Calculations on the gas-phase abstraction Ta((CH3)3CN)(N(CH3)2)3 + CH3 → Ta((CH3)3CN)(CH3NCH2)(N(CH3)2)2 + CH4 with ωB97X-D3(BJ) yield a C-H distance (reacting bond in the first reactant) of 1.10 Å, a C-H Mayer bond order (reacting bond in the first reactant) of 0.95, a Hirshfeld charge on the Ta in the first reactant of 0.67 e and a Hirshfeld charge on the C at the reaction site in the first reactant of -0.07 e. With ωB97X-D3(BJ), we obtain for the transition state of the gas-phase abstraction Pt(acac)2 + O → Pt(CH3C(O)CHC(CH2)O)(acac) + OH (triplet path; acac: acetylacetonate) a C-H distance (breaking bond) of 1.27 Å, a C-H Mayer bond order (breaking bond) of 0.58, a O-H distance (forming bond) of 1.25 Å and a O-H Mayer bond order (forming bond) of 0.46. Calculations on the transition state of the gas-phase abstraction MoH2(EtCp)2 + H → MoH2(cyclo[C(CH2CH2)CHCHCHCH])(EtCp) + H2 (doublet path) with ωB97X-D3(BJ) yield a C-H distance (breaking bond) of 1.39 Å, a C-H Mayer bond order (breaking bond) of 0.44, a H-H distance (forming bond) of 0.93 Å and a H-H Mayer bond order (forming bond) of 0.55. With ωB97X-D3(BJ), we obtain for Cl + Ga(C2H5)3 → HCl + Ga(CH3CH)(C2H5)2 (abstraction, gas phase) a C-H distance (reacting bond in the first reactant) of 1.11 Å, a C-H Mayer bond order (reacting bond in the first reactant) of 0.92, a Hirshfeld charge on the Ga in the first reactant of 0.50 e and a Hirshfeld charge on the C at the reaction site in the first reactant of -0.23 e. Calculations on the reactant adduct of the vapor-phase abstraction step Zn(C2H5)2 + O → Zn(C2H4)(C2H5) + OH (triplet spin state) with ωB97X-D3(BJ) yield a C-H distance (bond that the reaction breaks) of 1.10 Å, a C-H Mayer bond order (bond that the reaction breaks) of 0.95, a O-H distance (bond that the reaction forms) of 2.33 Å and a O-H Mayer bond order (bond that the reaction forms) of 0.00. With ωB97X-D3(BJ), we obtain for the reactant complex of the gas-phase abstraction Ru(Me-amd)2(CO)2 + OH → Ru(CH3NC(CH2)NCH3)(Me-amd)(CO)2 + H2O (doublet; Me-amd: N,N'-dimethylacetamidinate) a C-H distance (bond that the reaction breaks) of 1.10 Å, a C-H Mayer bond order (bond that the reaction breaks) of 0.94, a O-H distance (bond that the reaction forms) of 2.54 Å and a O-H Mayer bond order (bond that the reaction forms) of 0.00.